Simulation summary

| compound | space group | system | experiment | theory | remark | result |
|---|---|---|---|---|---|---|
| Rh<sub>6</sub>AgAuZn<sub>4</sub> | I4/mmm, tetragonal | - | - | DFT (PBEsol) | - | elastic stiffness constant C<sub>33</sub> 231.9 GPa; elastic stiffness constant C<sub>44</sub> 119.5 GPa; Voigt-Reuss-Hill Poisson ratio ν<sub>VRH</sub> 0.350; polycrystalline P-wave velocity 4.925 km/s; shear sound speed (polycrystalline) 2.366 km/s; Θ<sub>D</sub> (elastic) 329.8 K |
| Ca2MgZnN | P4/mmm | - | - | DFT (LDA) | - | elastic stiffness constant C<sub>33</sub> 129.0 GPa; elastic stiffness constant C<sub>44</sub> 47.44 GPa; Voigt-Reuss-Hill Poisson ratio ν<sub>VRH</sub> 0.232; polycrystalline P-wave velocity 6.337 km/s; shear sound speed (polycrystalline) 3.742 km/s; Θ<sub>D</sub> (elastic) 460.9 K |
| LiAgWO<sub>4</sub> | I-4, tetragonal | - | - | DFT (PBEsol) | - | elastic stiffness constant C<sub>33</sub> 62.93 GPa; elastic stiffness constant C<sub>44</sub> 13.29 GPa; Voigt-Reuss-Hill Poisson ratio ν<sub>VRH</sub> 0.384; polycrystalline P-wave velocity 3.069 km/s; shear sound speed (polycrystalline) 1.333 km/s; Θ<sub>D</sub> (elastic) 179.5 K |
| Zn3SeTe2 | I-4m2 | - | - | DFT (LDA) | - | elastic stiffness constant C<sub>33</sub> 83.08 GPa; elastic stiffness constant C<sub>44</sub> 33.89 GPa; Voigt-Reuss-Hill Poisson ratio ν<sub>VRH</sub> 0.331; polycrystalline P-wave velocity 4.102 km/s; shear sound speed (polycrystalline) 2.062 km/s; Θ<sub>D</sub> (elastic) 235.0 K |
| Rb<sub>3</sub>NbO<sub>8</sub> | I-42m, tetragonal | - | - | DFT (PBEsol) | - | elastic stiffness constant C<sub>33</sub> 42.17 GPa; elastic stiffness constant C<sub>44</sub> 10.15 GPa; Voigt-Reuss-Hill Poisson ratio ν<sub>VRH</sub> 0.304; polycrystalline P-wave velocity 3.558 km/s; shear sound speed (polycrystalline) 1.888 km/s; Θ<sub>D</sub> (elastic) 246.7 K |
| V<sub>5</sub>MoC<sub>4</sub> | P4/m, tetragonal | - | - | DFT (PBEsol) | - | elastic stiffness constant C<sub>33</sub> 521.4 GPa; elastic stiffness constant C<sub>44</sub> 178.4 GPa; Voigt-Reuss-Hill Poisson ratio ν<sub>VRH</sub> 0.262; polycrystalline P-wave velocity 8.829 km/s; shear sound speed (polycrystalline) 5.015 km/s; Θ<sub>D</sub> (elastic) 786.9 K |
| CsRbCdFeH<sub>6</sub> | P3m1, trigonal | - | - | hybrid DFT (HSE06) | - | elastic stiffness constant C<sub>33</sub> 136.8 GPa; elastic stiffness constant C<sub>44</sub> 6.59 GPa; Voigt-Reuss-Hill Poisson ratio ν<sub>VRH</sub> 0.257; polycrystalline P-wave velocity 3.241 km/s; shear sound speed (polycrystalline) 1.853 km/s; Θ<sub>D</sub> (elastic) 240.4 K |
| CsAgO | I4/mmm | on the lattice of CsAuO | - | DFT (r2SCAN) | - | elastic stiffness constant C<sub>33</sub> 46.87 GPa; elastic stiffness constant C<sub>44</sub> 5.55 GPa; Voigt-Reuss-Hill Poisson ratio ν<sub>VRH</sub> 0.335; polycrystalline P-wave velocity 2.672 km/s; shear sound speed (polycrystalline) 1.331 km/s; Θ<sub>D</sub> (elastic) 148.2 K |
| Sr<sub>3</sub>Bi<sub>2</sub>Se<sub>4</sub>Te<sub>2</sub> | R-3m, rhombohedral | on the lattice of Sr3Bi2S4Te2 | - | HSE06+D3(BJ) | - | elastic stiffness constant C<sub>33</sub> 96.52 GPa; elastic stiffness constant C<sub>44</sub> 59.34 GPa; Voigt-Reuss-Hill Poisson ratio ν<sub>VRH</sub> 0.279 |
| RbKTiCl<sub>6</sub> | I-4, tetragonal | on the lattice of RbKZrCl6 | - | DFT (r2SCAN) | - | elastic stiffness constant C<sub>33</sub> 9.75 GPa; elastic stiffness constant C<sub>44</sub> 3.21 GPa; Voigt-Reuss-Hill Poisson ratio ν<sub>VRH</sub> 0.277; polycrystalline P-wave velocity 2.281 km/s; shear sound speed (polycrystalline) 1.268 km/s; Θ<sub>D</sub> (elastic) 136.4 K |
| rutile HfO2 | P42/mnm | - | HfO2 (phase not stated): Poisson's ratio = 0.25 (bulk value) | DFT (r2SCAN) | - | elastic stiffness constant C<sub>33</sub> 506.7 GPa; elastic stiffness constant C<sub>44</sub> 113.2 GPa; Voigt-Reuss-Hill Poisson ratio ν<sub>VRH</sub> 0.294 |
| delafossite AgInO<sub>2</sub> | R-3m, rhombohedral | - | - | optPBE-vdW | - | elastic stiffness constant C<sub>33</sub> 278.4 GPa; elastic stiffness constant C<sub>44</sub> 10.35 GPa; Voigt-Reuss-Hill Poisson ratio ν<sub>VRH</sub> 0.375 |
| TiRu<sub>4</sub>Ge<sub>3</sub> | I4/mmm, tetragonal | - | - | DFT (PBEsol) | - | elastic stiffness constant C<sub>33</sub> 422.0 GPa; elastic stiffness constant C<sub>44</sub> 56.62 GPa; Voigt-Reuss-Hill Poisson ratio ν<sub>VRH</sub> 0.342; polycrystalline P-wave velocity 5.901 km/s; shear sound speed (polycrystalline) 2.894 km/s; Θ<sub>D</sub> (elastic) 406.0 K |
| BaCrPO<sub>6</sub> | P312, trigonal | - | - | DFT (r2SCAN) | - | elastic stiffness constant C<sub>33</sub> 158.2 GPa; elastic stiffness constant C<sub>44</sub> 40.75 GPa; maximum local spin moment 1.218 μB; Voigt-Reuss-Hill Poisson ratio ν<sub>VRH</sub> 0.320; polycrystalline P-wave velocity 6.514 km/s; shear sound speed (polycrystalline) 3.349 km/s |
| Al<sub>2</sub>GeTe | I-42d, tetragonal | at 4 GPa | - | DFT (PBEsol) | - | elastic stiffness constant C<sub>33</sub> 99.15 GPa; elastic stiffness constant C<sub>44</sub> 37.47 GPa; Voigt-Reuss-Hill Poisson ratio ν<sub>VRH</sub> 0.322; polycrystalline P-wave velocity 5.091 km/s; shear sound speed (polycrystalline) 2.609 km/s; Θ<sub>D</sub> (elastic) 297.4 K |
| Ba<sub>6</sub>MgAu | I4/mmm, tetragonal | - | - | DFT (PBEsol) | - | elastic stiffness constant C<sub>33</sub> 21.47 GPa; elastic stiffness constant C<sub>44</sub> 9.29 GPa; Voigt-Reuss-Hill Poisson ratio ν<sub>VRH</sub> 0.237; polycrystalline P-wave velocity 2.304 km/s; shear sound speed (polycrystalline) 1.353 km/s; Θ<sub>D</sub> (elastic) 124.9 K |
| MgCd<sub>2</sub>Sn<sub>2</sub>Te<sub>5</sub> | R-3m, rhombohedral | - | - | DFT (r2SCAN) | - | elastic stiffness constant C<sub>33</sub> 76.19 GPa; elastic stiffness constant C<sub>44</sub> 24.54 GPa; Voigt-Reuss-Hill Poisson ratio ν<sub>VRH</sub> 0.293; polycrystalline P-wave velocity 3.550 km/s; shear sound speed (polycrystalline) 1.919 km/s; Θ<sub>D</sub> (elastic) 206.6 K |
| CaPbZn<sub>2</sub>O<sub>2</sub>S<sub>2</sub> | P3m1, trigonal | on the lattice of SrPbZn2O2S2 | - | rev-vdW-DF2 | - | elastic stiffness constant C<sub>33</sub> 82.12 GPa; elastic stiffness constant C<sub>44</sub> 23.75 GPa; Voigt-Reuss-Hill Poisson ratio ν<sub>VRH</sub> 0.287 |
| PbBi2HfO6 | R3 | on the lattice of CaBi2HfO6 | - | DFT (r2SCAN) | - | elastic stiffness constant C<sub>33</sub> 77.12 GPa; elastic stiffness constant C<sub>44</sub> 32.43 GPa; Voigt-Reuss-Hill Poisson ratio ν<sub>VRH</sub> 0.441 |
| alpha-WB | I4<sub>1</sub>/amd, tetragonal | - | Debye temperature = 391 K (calorimetric, low-temperature specific heat) | DFT (PBEsol) | - | elastic stiffness constant C<sub>33</sub> 609.2 GPa; elastic stiffness constant C<sub>44</sub> 241.2 GPa; Voigt-Reuss-Hill Poisson ratio ν<sub>VRH</sub> 0.248; polycrystalline P-wave velocity 6.434 km/s; shear sound speed (polycrystalline) 3.722 km/s; Θ<sub>D</sub> (elastic) 566.1 K |
| Zr<sub>3</sub>TiAs<sub>4</sub> | P3m1, trigonal | - | - | DFT (PBEsol) | - | elastic stiffness constant C<sub>33</sub> 216.0 GPa; elastic stiffness constant C<sub>44</sub> 121.7 GPa; Voigt-Reuss-Hill Poisson ratio ν<sub>VRH</sub> 0.265; polycrystalline P-wave velocity 5.777 km/s; shear sound speed (polycrystalline) 3.265 km/s; Θ<sub>D</sub> (elastic) 404.6 K |
| NaYbSe<sub>2</sub> | P6<sub>3</sub>/mmc, hexagonal | - | - | DFT (PBEsol) | - | elastic stiffness constant C<sub>33</sub> 73.80 GPa; elastic stiffness constant C<sub>44</sub> 14.03 GPa; Voigt-Reuss-Hill Poisson ratio ν<sub>VRH</sub> 0.276; polycrystalline P-wave velocity 3.518 km/s; shear sound speed (polycrystalline) 1.957 km/s; Θ<sub>D</sub> (elastic) 223.6 K |
| WIr<sub>8</sub> | I4/mmm, tetragonal | - | - | DFT (r2SCAN) | - | elastic stiffness constant C<sub>33</sub> 609.8 GPa; elastic stiffness constant C<sub>44</sub> 276.1 GPa; Voigt-Reuss-Hill Poisson ratio ν<sub>VRH</sub> 0.242; polycrystalline P-wave velocity 5.535 km/s; shear sound speed (polycrystalline) 3.229 km/s; Θ<sub>D</sub> (elastic) 438.9 K |
| Pt<sub>3</sub>Zn<sub>4</sub> | R-3m, rhombohedral | - | - | DFT (PBEsol) | - | elastic stiffness constant C<sub>33</sub> 219.4 GPa; elastic stiffness constant C<sub>44</sub> 20.76 GPa; Voigt-Reuss-Hill Poisson ratio ν<sub>VRH</sub> 0.397; polycrystalline P-wave velocity 3.946 km/s; shear sound speed (polycrystalline) 1.631 km/s; Θ<sub>D</sub> (elastic) 222.2 K |
| Hf<sub>2</sub>V<sub>3</sub>Rh | R-3m, rhombohedral | - | - | hybrid DFT (HSE06) | - | elastic stiffness constant C<sub>33</sub> 313.2 GPa; elastic stiffness constant C<sub>44</sub> 95.78 GPa; Voigt-Reuss-Hill Poisson ratio ν<sub>VRH</sub> 0.312; polycrystalline P-wave velocity 5.328 km/s; shear sound speed (polycrystalline) 2.785 km/s; Θ<sub>D</sub> (elastic) 367.9 K |
| Sr<sub>2</sub>ZrO<sub>2</sub>Se<sub>2</sub> | I4/mmm, tetragonal | - | - | DFT (r2SCAN) | - | elastic stiffness constant C<sub>33</sub> 98.88 GPa; elastic stiffness constant C<sub>44</sub> 34.10 GPa; Voigt-Reuss-Hill Poisson ratio ν<sub>VRH</sub> 0.227; polycrystalline P-wave velocity 5.250 km/s; shear sound speed (polycrystalline) 3.121 km/s; Θ<sub>D</sub> (elastic) 375.4 K |
| Hf<sub>4</sub>Ru<sub>5</sub>In | P4/mmm, tetragonal | - | - | DFT (PBEsol) | - | elastic stiffness constant C<sub>33</sub> 363.8 GPa; elastic stiffness constant C<sub>44</sub> 85.59 GPa; Voigt-Reuss-Hill Poisson ratio ν<sub>VRH</sub> 0.289; polycrystalline P-wave velocity 5.051 km/s; shear sound speed (polycrystalline) 2.752 km/s; Θ<sub>D</sub> (elastic) 359.3 K |
| Hf2Cu2PbSiAs2 | P-4m2 | - | - | DFT (PBEsol) | - | elastic stiffness constant C<sub>33</sub> 178.5 GPa; elastic stiffness constant C<sub>44</sub> 65.04 GPa; Voigt-Reuss-Hill Poisson ratio ν<sub>VRH</sub> 0.273; polycrystalline P-wave velocity 4.499 km/s; shear sound speed (polycrystalline) 2.516 km/s; Θ<sub>D</sub> (elastic) 324.9 K |
| Cs<sub>2</sub>ZrClBr<sub>5</sub> | I4mm, tetragonal | - | - | DFT (PBEsol) | - | elastic stiffness constant C<sub>33</sub> 17.42 GPa; elastic stiffness constant C<sub>44</sub> 7.55 GPa; Voigt-Reuss-Hill Poisson ratio ν<sub>VRH</sub> 0.269; polycrystalline P-wave velocity 2.140 km/s; shear sound speed (polycrystalline) 1.203 km/s; Θ<sub>D</sub> (elastic) 122.6 K |
| MnWC<sub>2</sub> | P6<sub>3</sub>/mmc, hexagonal | - | - | DFT (r2SCAN) | doubtful: a missing or small moment may come from starting with too little spin, or none | elastic stiffness constant C<sub>33</sub> 875.9 GPa; elastic stiffness constant C<sub>44</sub> 286.9 GPa |
| SrEu<sub>4</sub>Ag<sub>5</sub> | P4/mmm, tetragonal | - | - | DFT (PBEsol) | - | elastic stiffness constant C<sub>33</sub> 57.51 GPa; elastic stiffness constant C<sub>44</sub> 23.38 GPa; maximum local spin moment 6.868 μB; Voigt-Reuss-Hill Poisson ratio ν<sub>VRH</sub> 0.306; polycrystalline P-wave velocity 2.903 km/s; shear sound speed (polycrystalline) 1.536 km/s |
| ZnAl2GeO6 | R3 | - | - | DFT (PBEsol) | - | elastic stiffness constant C<sub>33</sub> 371.1 GPa; elastic stiffness constant C<sub>44</sub> 91.31 GPa; Voigt-Reuss-Hill Poisson ratio ν<sub>VRH</sub> 0.283; polycrystalline P-wave velocity 8.379 km/s; shear sound speed (polycrystalline) 4.611 km/s; Θ<sub>D</sub> (elastic) 730.9 K |